| crystal | space group | case | method | remark | result |
|---|---|---|---|---|---|
| HfSiO4 | I4_1/amd | Y–P complex (Y_Hf–P_Si), charge +1, spin 1/2, about Cs symmetry, nucleus: O with 1 Si at 1.60 Å and 2 Hf at 2.13 to 2.29 Å, 2.67 Å from the atom with the most spin, mean of 2 alike | DD-PBE0 on HSE06 geometries | the sign means little, as η is near 1 | quadrupole coupling eQVzz/h of ¹⁷O 2.50 MHz |
| alpha-quartz SiO2 | P3_221 | Hf–Hf complex (Hf_Si–Hf_Si), charge -1, spin 1/2, about C1 symmetry, nucleus: O with 1 Si at 1.59 Å and 1 Hf at 1.96 Å, 4.62 Å from the atom with the most spin | r²SCAN on HSE06 geometries | - | quadrupole coupling eQVzz/h of ¹⁷O -2.64 MHz; net spin on the atom (in its Voronoi cell) 0.022 electrons |
| alpha-Al2O3 | - | Cu–Ga complex (Cu_i–Ga_Al), charge +3, spin 1, about C1 symmetry, nucleus: O with 4 Al at 1.91 to 2.12 Å and 1 Cu at 1.92 Å, 1.92 Å from the atom with the most spin, the lower in isotropic coupling's size of 2 such | r²SCAN on HSE06 geometries | - | quadrupole coupling eQVzz/h of ¹⁷O -3.32 MHz; net spin on the atom (in its Voronoi cell) 0.157 electrons |
| ordered Hf0.5Zr0.5O2 | Pc | Sc-on-Hf substitution, polar orthorhombic phase, Hf and Zr in alternate (001) planes, charge +1, spin 1, about C1 symmetry, nucleus: O with 2 Zr at 2.06 to 2.14 Å and 1 Hf at 2.15 Å, 2.68 Å from the atom with the most spin | r²SCAN on HSE06 geometries | a lower, rearranged state exists | quadrupole coupling eQVzz/h of ¹⁷O 0.78 MHz; net spin on the atom (in its Voronoi cell) 0.061 electrons |
| bixbyite In2O3 | - | Mo–Mg complex (Mo_In–Mg_In), charge +1, spin 1/2, on the In site with 6 O at a mean 2.18 Å and the In site with 6 O at a mean 2.19 Å, about C1 symmetry, nucleus: O with 1 Mo at 1.94 Å and 3 In at 2.29 to 2.32 Å, 1.94 Å from the atom with the most spin | r²SCAN on HSE06 geometries | - | quadrupole coupling eQVzz/h of ¹⁷O 2.66 MHz; net spin on the atom (in its Voronoi cell) 0.049 electrons |
| cubic Y2O3 | Ia-3 | Hf on Y's site next to interstitial H, charge +1, spin 1/2, on the Y site with 6 O at a mean 2.28 Å, about C1 symmetry, nucleus: O with 4 Y at 2.26 to 2.33 Å and 1 H at 2.42 Å, 2.42 Å from the atom with the most spin | r²SCAN on HSE06 geometries | this charge is never the stable one | quadrupole coupling eQVzz/h of ¹⁷O -1.33 MHz; net spin on the atom (in its Voronoi cell) 0.087 electrons |
| baddeleyite-type HfO2 | - | Y–S complex (Y_Hf–S_O), charge 0, spin 1/2, on the O site with 3 Hf at a mean 2.08 Å, about C1 symmetry, nucleus: O with 3 Hf at 2.06 to 2.24 Å and 1 S at 2.35 Å, 2.35 Å from the atom with the most spin | r²SCAN on HSE06 geometries | this charge is never the stable one | quadrupole coupling eQVzz/h of ¹⁷O -3.08 MHz; net spin on the atom (in its Voronoi cell) 0.273 electrons |
| ZnO | - | In–Cu complex (In_Zn–Cu_Zn), charge +1, spin 1/2, about C1 symmetry, nucleus: O with 4 Zn at 1.96 to 1.97 Å, 5.03 Å from the atom with the most spin | r²SCAN on HSE06 geometries | - | quadrupole coupling eQVzz/h of ¹⁷O -0.47 MHz; net spin on the atom (in its Voronoi cell) 0.006 electrons |